Calculated properties

a-Al2O3 with a surface OH coverage of 7.2 per nm², reaction MoOF4 → MoOF3* + F* at a full inhibitor layer of acetylacetone (enol) (bound by Hacac + OH* → C5H7O2* + H2O; 3.6 per nm²), less one molecule per cell,, surface cell area 1.11 nm², p = 10 Pa; transition-state theory on HSE06-D3(BJ)//r2SCAN+rVV10 (remark: not checked against measurements; from a constrained structure, not a true saddle; in the adsorbed product the ligand only bridges to the surface; one patch of a glass that a learned potential made; the product can fall back, so it assumes a further step that takes 1 s; the slab has a lower form; the true top may be higher; with estimated vibrations); common logarithm of the net per-site reaction rate in s⁻¹ at 250 °C, competition from other reactions ignored 0.3; common logarithm of the net per-site reaction rate in s⁻¹ at 400 °C, competition from other reactions ignored -2.9; common logarithm of the net per-site reaction rate in s⁻¹ at 550 °C, competition from other reactions ignored -5.0
a-SiO2 with a surface OH coverage of 4.1 per nm², reaction [C4H10O3P]* + Ru(chd)(CO)3 → [C4H10O3P]Ru(chd)(CO)2* + CO (Ru(chd)(CO)3 = tricarbonyl(1,3-cyclohexadiene)ruthenium) at a full inhibitor layer of butylphosphonic acid (bound by BuPO3H2 + OH* → PC4H10O3* + H2O; 3.4 per nm²), surface cell area 1.45 nm², p = 10 Pa; transition-state theory on ωB97M-V//r2SCAN+rVV10 (remark: not checked against measurements; from a constrained structure, not a true saddle; one patch of a glass that a learned potential made; the slab has a lower form; with estimated vibrations); common logarithm of the net per-site reaction rate in s⁻¹ at 150 °C, competition from other reactions ignored -9.4; common logarithm of the net per-site reaction rate in s⁻¹ at 250 °C, competition from other reactions ignored -7.7; common logarithm of the net per-site reaction rate in s⁻¹ at 350 °C, competition from other reactions ignored -6.5
H-capped silicon (100)-(2×1) surface, one H on each atom of the dimers, reaction Si-H* + Hf(NMe2)4 → Si-NMe2* + HfH(NMe2)3 (Hf(NMe2)4 = tetrakis(dimethylamido)hafnium) at a full inhibitor layer of butylphosphonic acid (bound by BuPO3H2 + H* → PC4H10O3* + H2; 5.1 per nm²), less one molecule per cell,, surface cell area 1.18 nm², p = 10 Pa; transition-state theory on r2SCAN+rVV10 (remark: not checked against measurements; a structure isn't fully relaxed; a surface atom is drawn up, over an unknown barrier; from a constrained structure, not a true saddle; other bonds change too; the final products' energy is unknown; with estimated vibrations); common logarithm of the net per-site reaction rate in s⁻¹ at 150 °C, competition from other reactions ignored -52.4; common logarithm of the net per-site reaction rate in s⁻¹ at 250 °C, competition from other reactions ignored -43.6; common logarithm of the net per-site reaction rate in s⁻¹ at 350 °C, competition from other reactions ignored -37.5
a-HfO2 with a surface OH coverage of 6.7 per nm², reaction O-[C8H11O2Si]* + Hf(NMe2)4 → O-Hf(NMe2)3* + [C8H11O2Si]NMe2* (Hf(NMe2)4 = tetrakis(dimethylamido)hafnium) at a full inhibitor layer of trimethoxy(phenyl)silane (bound by SiPh(OMe)3 + H* → SiC8H11O2* + CH4O; 2.5 per nm²), surface cell area 1.19 nm², p = 10 Pa; transition-state theory on ωB97M-V//r2SCAN+rVV10 (remark: not checked against measurements; from a constrained structure, not a true saddle; one patch of a glass that a learned potential made; the final products' energy is unknown; with estimated vibrations); common logarithm of the net per-site reaction rate in s⁻¹ at 150 °C, competition from other reactions ignored -46.7; common logarithm of the net per-site reaction rate in s⁻¹ at 250 °C, competition from other reactions ignored -39.2; common logarithm of the net per-site reaction rate in s⁻¹ at 350 °C, competition from other reactions ignored -34.2
bare Ge(100) in the p(2×2) buckled-dimer reconstruction, reaction SiH2Cl2 → SiH2Cl* + Cl*, surface cell area 1.28 nm², p = 10 Pa; transition-state theory on HSE06-D3(BJ)//r2SCAN+rVV10 (remark: r2SCAN+rVV10 missed its lab check on sticking probabilities; a by-product's leaving isn't counted; a lower path may exist; the product can fall back, so it assumes a further step that takes 1 s); common logarithm of the net per-site reaction rate in s⁻¹ at 150 °C, competition from other reactions ignored 3.3; common logarithm of the net per-site reaction rate in s⁻¹ at 250 °C, competition from other reactions ignored 2.2; common logarithm of the net per-site reaction rate in s⁻¹ at 350 °C, competition from other reactions ignored 0.1; common logarithm of the net per-site reaction rate in s⁻¹ at 450 °C, competition from other reactions ignored -1.5
bare TiN(100) slab, reaction [C4H9O3P]H* + Ru(EtCp)2 → [C4H9O3P]Ru(EtCp)* + EtCpH (Ru(EtCp)2 = bis(ethylcyclopentadienyl)ruthenium) at a full inhibitor layer of butylphosphonic acid (bound by BuPO3H2 → PC4H10O3* + ½ H2; 5.6 per nm²), surface cell area 1.78 nm², p = 10 Pa; transition-state theory on rev-vdW-DF2//r2SCAN+rVV10 (remark: not checked against measurements; from a constrained structure, not a true saddle; its electronic state is in doubt; the final products' energy is unknown; with estimated vibrations); common logarithm of the net per-site reaction rate in s⁻¹ at 150 °C, competition from other reactions ignored -108.0; common logarithm of the net per-site reaction rate in s⁻¹ at 250 °C, competition from other reactions ignored -87.5; common logarithm of the net per-site reaction rate in s⁻¹ at 350 °C, competition from other reactions ignored -73.6
bare (0001) face of ruthenium, reaction C2H5O* → C2H4O + H* at a full inhibitor layer of ethanol (bound by EtOH → C2H5O* + ½ H2; 5.7 per nm²), supercell area of 1.57 nm²; transition-state theory on optB88-vdW//r2SCAN+rVV10 (remark: r2SCAN+rVV10 missed its lab check on layers' densities and losses; the loss may only thin the layer); common logarithm of the net per-site reaction rate in s⁻¹ at 150 °C, competition from other reactions ignored 4.8; common logarithm of the net per-site reaction rate in s⁻¹ at 250 °C, competition from other reactions ignored 7.2; common logarithm of the net per-site reaction rate in s⁻¹ at 350 °C, competition from other reactions ignored 8.6; common logarithm of the net per-site reaction rate in s⁻¹ at 450 °C, competition from other reactions ignored 9.3
amorphous Si3N4 with 4.3 NH2 and 4.3 NH per nm², reaction [C2H3O2]* + Ru(tmm)(CO)3 → [C2H3O2]Ru(tmm)(CO)2* + CO (Ru(tmm)(CO)3 = tricarbonyl(trimethylenemethane)ruthenium) at a full inhibitor layer of acetic acid (bound by AcOH + NH2* → C2H3O2* + NH3; 4.3 per nm²), less one molecule per cell,, 1.16 nm² cell, gas at 10 Pa; transition-state theory on r2SCAN+rVV10 (remark: not checked against measurements; an unconfirmed saddle; its edge-sharing tetrahedra may be unusually reactive; one patch of a glass that a learned potential made; the slab has a lower form; with estimated vibrations); common logarithm of the net per-site reaction rate in s⁻¹ at 150 °C, competition from other reactions ignored -13.7; common logarithm of the net per-site reaction rate in s⁻¹ at 250 °C, competition from other reactions ignored -11.1; common logarithm of the net per-site reaction rate in s⁻¹ at 350 °C, competition from other reactions ignored -9.3
bare (110) face of tungsten, reaction SiMe3(NEt2) → C7H18NSi* + H* (by C-H scission; SiMe3(NEt2) = (diethylamino)trimethylsilane), surface cell area 1.13 nm², p = 10 Pa; transition-state theory on r2SCAN+rVV10 (remark: this method missed its lab check on sticking probabilities; assumes that the H is carried off); common logarithm of the net per-site reaction rate in s⁻¹ at 150 °C, competition from other reactions ignored 4.3; common logarithm of the net per-site reaction rate in s⁻¹ at 250 °C, competition from other reactions ignored 4.3; common logarithm of the net per-site reaction rate in s⁻¹ at 350 °C, competition from other reactions ignored 4.0; common logarithm of the net per-site reaction rate in s⁻¹ at 450 °C, competition from other reactions ignored 3.3
bare (110) face of molybdenum, reaction MoO2Cl2 → MoO2Cl* + Cl* at a full inhibitor layer of ethanethiol (bound by EtSH → C2H5S* + ½ H2; 5.9 per nm²), less one molecule per cell,, surface cell area 1.54 nm², p = 10 Pa; transition-state theory on r2SCAN+rVV10 (remark: not checked against measurements; from a constrained structure, not a true saddle; the adsorbed precursor is ionized, so this holds only at about one per cell; the rate leaves out the wait in a deeper state, so may be far too fast; the top may be a constrained point on the way into the layer; with estimated vibrations); common logarithm of the net per-site reaction rate in s⁻¹ at 250 °C, competition from other reactions ignored 4.2; common logarithm of the net per-site reaction rate in s⁻¹ at 400 °C, competition from other reactions ignored 4.2; common logarithm of the net per-site reaction rate in s⁻¹ at 550 °C, competition from other reactions ignored 4.1
bare (111) face of copper, reaction Ru(tmm)(CO)3 → Ru(tmm)(CO)2* + CO* (Ru(tmm)(CO)3 = tricarbonyl(trimethylenemethane)ruthenium) at a full inhibitor layer of benzotriazole (bound by benzotriazole → C6H4N3* + ½ H2; 4.7 per nm²), surface cell area 1.48 nm², p = 10 Pa; transition-state theory on optB88-vdW//r2SCAN+rVV10 (remark: not checked against measurements; a surface atom is drawn up, over an unknown barrier; from a constrained structure, not a true saddle; the final products' energy is unknown; with estimated vibrations); common logarithm of the net per-site reaction rate in s⁻¹ at 150 °C, competition from other reactions ignored -26.9; common logarithm of the net per-site reaction rate in s⁻¹ at 250 °C, competition from other reactions ignored -21.9; common logarithm of the net per-site reaction rate in s⁻¹ at 350 °C, competition from other reactions ignored -18.5
amorphous Ta2O5 with 4.7 OH per nm², reaction O-H* + Hf(NMe2)4 → O-Hf(NMe2)3* + HNMe2 (Hf(NMe2)4 = tetrakis(dimethylamido)hafnium), 1.27 nm² cell, gas at 10 Pa; transition-state theory on HSE06-D3(BJ)//r2SCAN+rVV10 (remark: r2SCAN+rVV10 missed its lab check on sticking probabilities; an upper limit; no saddle was found; one patch of a glass that a learned potential made; the slab has a lower form; with estimated vibrations); common logarithm of the net per-site reaction rate in s⁻¹ at 150 °C, competition from other reactions ignored 4.1; common logarithm of the net per-site reaction rate in s⁻¹ at 250 °C, competition from other reactions ignored 4.1; common logarithm of the net per-site reaction rate in s⁻¹ at 350 °C, competition from other reactions ignored 4.0; common logarithm of the net per-site reaction rate in s⁻¹ at 450 °C, competition from other reactions ignored 4.0